Simulation summary

Compound & Space group & Case & Theory & Remark & Magnetic moment [μB/atom] \\
\hline
FeGaO$_{4}$ & I4$_{1}$md, No. 109 & (001) in-plane biaxial strain of +1.6%, no out-of-plane cell relaxation & HSE06 & - & 0.00 \\
Ni$_{5}$B$_{2}$ & Cmmm, No. 65 & ferromagnetic (100) planes stacked antiferromagnetically & PBEsol & - & 0.00 \\
Mn2CoPtNi2 & P4mm & - & PBEsol & - & 1.46 \\
VPd$_{5}$Si & P4/mmm, No. 123 & lattice parameters set to TiPd$_{5}$Si values & LDA+SOC & - & 0.19 \\
CoFeBi$_{2}$O$_{8}$ & Cmmm, No. 65 & - & HSE06 & doubtful: the run may have ended in a false, metastable or unconverged electronic or spin state & 0.41 \\
MnOBr & Pmmn, No. 59 & - & rVV10 & - & 1.33 \\
NbTaCo3Ir & R3m & - & PBEsol & doubtful & 0.10 \\
Co$_{6}$N & P$\bar{3}$1m, No. 162 & ferromagnetic & LDA & - & 1.15 \\